| Compound | Space group | Case | Theory | Remark | Work function [eV] |
|---|---|---|---|---|---|
| MnFe₂Co₂ | Immm | (001) surface, 18.4 Å slab | r2SCAN+rVV10 | doubtful | 4.61 |
| PtGe₄ | P4/nbm | (101) surface, 5.7 Å slab | DFT-PBEsol | - | 4.56 |